Calculations on HfZrN2 in C2/m with PBEsol yield a wavenumber of the lowest-lying optical phonon at the Brillouin zone centre (negative if imaginary) of 141.1 cm⁻¹. With HISS, we obtain for the (10-10) surface of Ti3Rh4Au in R-3m (5.0 Å film) a density of states N(E) averaged over approximately EF ± 0.2 eV of 0.440 states/eV per atom. With vdW-DF3-opt1, we obtain for LaRhPdIn₂ in P4/nmm, No. 129 a density of states N(E) averaged over approximately EF ± 0.2 eV of 0.674 states/eV per atom. Calculations on the (001) surface of MgV2O6 in C2/c (10.8 Å film) with PBEsol+U yield a valence band maximum below the vacuum level of 7.94 eV. Calculations on a (0001)-oriented film of Rh (about 13 Å thick, with nickel in place of the outermost rhodium) with PBEsol yield a magnetic moment per atom of 0.34 μB per atom. With r2SCAN, we obtain for FeRu₃Ga₄ in P4/mmm, No. 123 a lattice parameter along the a axis of 3.061 Å, a c-axis lattice parameter of 11.43 Å, a density ρ of 9.889 g cm⁻³, an avg. NN distance rNN of 2.566 Å and an average nearest-neighbor distance around Ru (CN = 8) of 2.602 Å. With r2SCAN+SOC, we obtain for LaIr₂SnSb(100) surface in P4/nmm, No. 129 (4.4-Å-thick slab) a vacuum work function of 3.79 eV. Calculations on zirconium-site vanadium in Zr₃Zn₃N in Fd3̄m, No. 227 (1 in every 12 substituted) with PBEsol yield a substitution energy of 1.08 eV. Calculations on Fe₅Ir(010) surface in Cmmm, No. 65 (17.3-Å-thick slab) with r2SCAN yield a density of states N(E) averaged over approximately EF ± 0.2 eV of 0.535 states/eV per atom, a spin polarisation of the electronic states near the Fermi level of -49.33 % and a maximum site-projected spin moment of 3.316 Bohr magnetons. Calculations on KRuO₄(100) surface in I4₁/a, No. 88 (8.5-Å-thick slab) with r2SCAN yield an avg. NN distance rNN of 1.877 Å, a slab thickness d between the centres of the outermost atoms of 8.308 Å and a shortest interatomic distance d_min of 1.691 Å. Calculations on a neutral Al vacancy (site 7 of 8) in TiW2MoAl12 in Pmm2 (32-atom cell) with HSE06 yield a density of states N(E) averaged over approximately EF ± 0.4 eV of 0.169 states/eV per atom. Calculations on the Co_Ag defect in rock salt AgCl (1 in every 16 substituted) with r2SCAN+rVV10 yield a computed energy separation between the highest filled and lowest empty states of 0.000 eV.